DFT results

crystal	case	theory	remark	result
am-HfO$_2$ with 6.7 F per nm² of surface	reaction Hf(HCOO)4* → Hf vacancy + Hf(HCOO)4(g) at a top Hf atom (originally bonded to 5 F and 1 O), simulation cell with a 1.19 nm² cross-section parallel to the surface	HSE06-D3(BJ)//r2SCAN+rVV10	not checked against measurements; a state may be metastable; one patch of a glass that a learned potential made; the surface is metastable, as it has a lower form	desorption energy of the etch product 5.30 eV
RuOF adsorbed on Ru(0001) with an N precoverage of 5.9 nm⁻²	1.02 nm² of surface per periodic cell	rev-vdW-DF2	-	net Bader charge on the adsorbate -0.36 e; work function change on adsorption 0.21 eV; highest harmonic wavenumber of the adsorbate 706 cm-1
methylated a-SiO$_2$ (SiOCH model) with 2.8 Si-CH$_3$ and 1.4 OH per nm²	reaction O-H* + AlMe3 → O-AlMe2* + CH4 (AlMe3 = trimethylaluminium), 1.45 nm² supercell, gas pressure 10 Pa	transition-state theory on ωB97M-V//r2SCAN+rVV10	not checked against measurements; one patch of a glass that a learned potential made; the slab may have a lower form	Arrhenius activation energy of desorption of the gaseous product (250 °C) 0.07 eV; log10 of the rate constant of desorption of the gaseous product in s⁻¹ (250 °C) 12.7
CH$_3$ adsorbed on the Al-terminated RuAl(100) surface	-	rev-vdW-DF2	-	shortest bond from adsorbate C to surface Al 2.01 Å; C-H bond length within the adsorbate 1.10 Å
amorphous In-Ga-Zn-O (In:Ga:Zn = 5:1:6)	In atom (neighbours O at 2.10, 2.11, 2.18, 2.19 and 2.26 Å; nearest metal Ga at 3.17 Å; 5.65 Å from the defect) at an O vacancy (charge +1; the missing O was bonded to 1 In and 3 Zn; nearest metals In at 2.0 Å, Zn at 2.4 Å, Zn at 2.5 Å, Zn at 2.7 Å and Zn at 3.7 Å)	r²SCAN	not checked against measurements; a learned potential made the glass; this method's Ga and In couplings were 30 to 70% too small in two measured radicals; the isotropic part lacks core polarization; this form is never the stable one in HSE06	isotropic ¹¹⁵In hyperfine coupling 104 MHz; principal ¹¹⁵In hyperfine value (smallest in size) 101 MHz; principal ¹¹⁵In hyperfine value (middle in size) 101 MHz; principal ¹¹⁵In hyperfine value (largest in size) 110 MHz
pristine Si(001)(2×1)	band of the bend of SiH bonded to two Cl and Si (the lower in wavenumber of 2 such; one mode per cell) at the reacting site after the step SiH2Cl2(g) → SiHCl2* + H* (at the two atoms of one dimer (bare Si and bare Si)), cell covering 2.4 square nanometres	r2SCAN+rVV10	the product may have lower forms	harmonic wavenumber 744 cm-1; harmonic wavenumber with D in place of H 580 cm-1
bare Rh(111)	ordered monolayer of the thiol C18H38S (R-SH → RS* + ½ H2, R = octadecyl), 4.6 molecules per nm², 2 per cell	optB88-vdW on rev-vdW-DF2 geometries	not checked against measurements	reaction energy per molecule (from the uncoated surface and the gas, negative if favourable) -3.98 eV
amorphous InGaZnO4 with 6.9 OH per nm²	Si atom (in Cl5Si2; bonded to 3 Cl and Si) of reacted Si2Cl6 (split into Cl5Si2 (on O) and Cl (on Ga)), coverage 0.86 per nm²	PBEsol ΔSCF on r2SCAN+rVV10 geometries	its lab check passed, but had no case like this; one small patch, and a learned potential made the glass; the surface is metastable, as it has a lower form; other products may be lower	core-level Si 2p3/2 binding energy (from the vacuum level of the adsorbate-free surface, calibrated to one measured line) 107.65 eV